Task: estimate the AM05 result for ScInGaCrO6 (R3).
Answer: average volume per atom 11.0 Å3/atom